DFT results

Within transition-state theory on rev-vdW-DF2//r2SCAN+rVV10, tricarbonyl(trimethylenemethane)ruthenium adsorbed on a full inhibitor layer of 1,2,4-triazole (bound by triazole + OH* → C2H2N3* + H2O; 3.4 per nm²), less one molecule per cell, on a-SiO2 (4.1 OH/nm²) (1.45 nm² cell, gas at 10 Pa) (remark: not checked against measurements; one patch of a glass that a learned potential made; the slab has a lower form; with estimated vibrations) is found to have a log10 of the equilibrium fractional coverage of the molecular (non-dissociated) precursor state at 250 °C, ignoring its reactions of -8.6. MoO2Cl2 adsorbed on clean Mo(110) (1.12 nm² cell, gas at 10 Pa) was studied in transition-state theory on r2SCAN+rVV10 (remark: a structure isn't fully relaxed; the adsorbed molecule has a nearly broken bond), where its log10 of the equilibrium fractional coverage of the molecular (non-dissociated) precursor state at 250 °C, ignoring its reactions equals 0.0. (1,3-cyclohexadiene)(p-cymene)ruthenium adsorbed on a full inhibitor layer of bis(dimethylamino)dimethylsilane (bound by SiMe2(NMe2)2 → SiC6H17N2* + ½ H2; 1.9 per nm²), less one molecule per cell, on clean Ru(0001) (1.57 nm² cell, gas at 10 Pa) was studied in transition-state theory on optB88-vdW//r2SCAN+rVV10 (remark: not checked against measurements; it binds more strongly between the inhibitors; rates may be too high at low temperature; with estimated vibrations), where its log10 of the equilibrium fractional coverage of the molecular (non-dissociated) precursor state at 250 °C, ignoring its reactions equals -0.7. RuO4 adsorbed on a full inhibitor layer of butylphosphonic acid (bound by BuPO3H2 → PC4H10O3* + ½ H2; 5.6 per nm²), less one molecule per cell, on clean TiN(100) surface (1.78 nm² cell, gas at 10 Pa) was studied in transition-state theory on optB88-vdW//r2SCAN+rVV10 (remark: not checked against measurements; its electronic state is in doubt; the adsorbed precursor is ionized, so this holds only at about one per cell; with estimated vibrations), where its log10 of the equilibrium fractional coverage of the molecular (non-dissociated) precursor state at 250 °C, ignoring its reactions equals -0.1. Phenol adsorbed on clean W(110) (1.13 nm² cell, gas at 10 Pa) was studied in transition-state theory on optB88-vdW//r2SCAN+rVV10 (remark: not checked against measurements), where its log10 of the equilibrium fractional coverage of the molecular (non-dissociated) precursor state at 250 °C, ignoring its reactions equals 0.0. MoO2Cl2 adsorbed on a full inhibitor layer of bis(dimethylamino)dimethylsilane (bound by SiMe2(NMe2)2 + H* → SiC4H12N* + C2H7N; 1.8 per nm²) on a-Al2O3 (7.2 OH/nm²) (1.11 nm² cell, gas at 10 Pa) was studied in transition-state theory on HSE06-D3(BJ)//r2SCAN+rVV10 (remark: not checked against measurements; one patch of a glass that a learned potential made; the slab has a lower form; with estimated vibrations), where its log10 of the equilibrium fractional coverage of the molecular (non-dissociated) precursor state at 400 °C, ignoring its reactions equals -1.4. Tetrakis(dimethylamido)hafnium adsorbed on a full inhibitor layer of trichloro(propyl)silane (bound by Si(nPr)Cl3 + H* → SiC3H7Cl2* + HCl; 2.5 per nm²) on a-HfO2 (6.7 OH/nm²) (1.19 nm² cell, gas at 10 Pa) was studied in transition-state theory on rev-vdW-DF2//r2SCAN+rVV10 (remark: not checked against measurements; one patch of a glass that a learned potential made; with estimated vibrations), where its log10 of the equilibrium fractional coverage of the molecular (non-dissociated) precursor state at 250 °C, ignoring its reactions equals -8.8. Within transition-state theory on optB88-vdW//r2SCAN+rVV10, bis(cyclopentadienyl)ruthenium adsorbed on a full inhibitor layer of acetylacetone (enol) (bound by Hacac + NH2* → C5H7O2* + NH3; 3.4 per nm²) on a-Si3N4 with an areal density of 4.3 per nm² for NH2 and 4.3 per nm² for NH (1.16 nm² cell, gas at 10 Pa) (remark: not checked against measurements; one patch of a glass that a learned potential made; the slab has a lower form; with estimated vibrations) is found to have a log10 of the equilibrium fractional coverage of the molecular (non-dissociated) precursor state at 250 °C, ignoring its reactions of -5.7. Within transition-state theory on r2SCAN+rVV10, HfCl4 adsorbed on a full inhibitor layer of trimethoxy(propyl)silane (bound by Si(nPr)(OMe)3 → SiC5H13O2* + CH3O*; 1.3 per nm²) on bare TiSi2(001) in the C54 phase (1.57 nm² cell, gas at 10 Pa) (remark: not checked against measurements; the slab has a lower form; with estimated vibrations) is found to have a log10 of the equilibrium fractional coverage of the molecular (non-dissociated) precursor state at 250 °C, ignoring its reactions of -1.6.